layered hexagonal (held flat) GaN with Zn on 8.33% of the cation sites and Si on 8.33% of the cation sites, clamped to the wurtzite phase's (0001) plane at -2% biaxial strain, one quasi-random Ga40Zn4Si4N48 cell; HSE06 on r2SCAN+rVV10 geometries (remark: not checked against measurements); highest filled level relative to the wurtzite film's (aligned at the anions) -0.26 eV; lowest empty level relative to the wurtzite film's (aligned at the anions) -0.33 eV